r2SCAN+rVV10 predicts that the F-43m zinc sulfide (110)/R-3m KNdS2 (0001) interface, lattice match 4 has a separation work of 0.158 J m-2, a shortest interfacial contact distance of 3.29 angstrom and an interface dipole potential step ΔV of 0.831 eV.